First-principles data

crystal, space group, method, ΔHf [eV/atom]
OsTcI4Cl2, C2/m, r2SCAN+rVV10, -0.3
Cs3Sr2CaBi3, Pmmn, r2SCAN+rVV10, -0.9
Ac2NiCoO6, P4/mmm, r²SCAN, -2.5
Rb2MoRu3As4, C222, r²SCAN, -0.4
RbBi3O4Cl2, Amm2, r²SCAN, -1.5
CsRb2F6, Immm, PBE0, -1.9
MgMn2O4 (magnesium manganese(III) oxide), Imma, PBE, -2.0
omega-hafnium metal, -, r²SCAN, 0.0
NaU2Br6, P-3, r2SCAN+rVV10, -1.6
NiMnAc2O6, R-3, PBE+U, -2.7
antiperovskite Ca3BiN, Pm-3m, r2SCAN+rVV10, -1.3
BaBiO2Br, Cmcm, HSE06, -2.0
LiCuGa2Se4, Pc, r2SCAN+rVV10, -0.8
CsIrSe2, P6_3/mmc, PBE, -0.6
Hf3Ag4Sn4, P-43m, r²SCAN, 0.0
K4Cu2Fe4O9, C2, r²SCAN, -1.6